DFT results

According to r2SCAN+U, Ca3Co4O9 (P1, no. 1) has a magnetization M of 0.00 Bohr magnetons per atom.